How well do first-principles methods describe B2 TiZn (Pm-3m)?

Lattice constant a: calculated: DFT (PBE) 3.145 Å; r2SCAN meta-GGA 3.124 Å; DFT (PBEsol) 3.099 Å | expt.: 3.146 Å (B2 (CsCl type))